First-principles data

When Cd2Hg2STe3 (R3m) is calculated with r²SCAN, the volume is 32.9 Å³ per atom. When CrGa2S4 (P-3m1, no. 164) is calculated with r2SCAN+rVV10, the volume is 20.2 Å³ per atom. When In5Ga3Te4Se4 (Cm) is calculated with rVV10, the volume is 30.2 Å³ per atom. When Pd6Ga8Al (R-3, no. 148) is calculated with MACE-MPA-0 (machine-learned potential), the volume is 16.6 Å³ per atom.